{"compound": "amorphous InGaZnO4 with a low mass density of 5.53 g cm⁻³", "system": "O atom (neighbours Ga at 1.90 Å (which has 4 O), Ga at 1.95 Å (4 O), Ga at 1.98 Å (4 O); 2.73 Å from the defect) at an O vacancy holding one H (charge -1; as H on metal; the missing O was bonded to 1 Ga and 3 Zn; nearest metals Zn at 2.0 Å, Ga at 2.2 Å, Zn at 2.5 Å, Zn at 2.5 Å and Zn at 2.7 Å)", "method": "HSE06 ΔSCF on r2SCAN geometries", "remark": "not checked against measurements; a learned potential made the glass; it may ionize in a larger cell; metals trap two of the electrons, and in HSE06 such forms are almost never as stable as charge +1; without the cell's charged background, about 0.2 eV higher per unit of positive charge", "O 1s chemical shift in binding energy, referenced to the average of all O sites in the defect-free film [eV]": 0.65}